First-principles data

clean ruthenium (0001) versus OH-terminated amorphous SiO2 (4.1 OH/nm²), initial uptake of bis(cyclopentadienyl)ruthenium after the inhibitor (dimethylamino)trimethylsilane (100 Pa; a layer with a one-molecule gap in each cell wherever it stays), precursor at 10 Pa by transition-state theory on optB88-vdW//r2SCAN+rVV10 (no better than guessing on published processes) (remark: r2SCAN+rVV10 missed its lab check on sticking probabilities; first steps on ideal surfaces, not a film's selectivity; one patch of a glass that a learned potential made; the slab has a lower form; this approach missed its lab check on selectivity; uptake on Ru(0001) may be too high; uptake on SiO2 may be too high) => log10[uptake rate on Ru(0001) / uptake rate on SiO2] at 150 °C 20.9, log10[uptake rate on Ru(0001) / uptake rate on SiO2] at 250 °C 17.5